Computed values

crystal  system  method  remark  product-state length of the newly formed H–Al bond [Å]
a-Al2O3 with an OH site density of 7.2 sites/nm²  reaction C3H9OSi* + H2 → C3H10OSi + H* at a full inhibitor layer of (diethylamino)trimethylsilane (bound by SiMe3(NEt2) + H* → SiC3H9* + C4H11N; 2.7 per nm²), A = 1.11 nm² per cell  r²SCAN+rVV10  one patch of a glass that a learned potential made; the slab has a lower form  1.68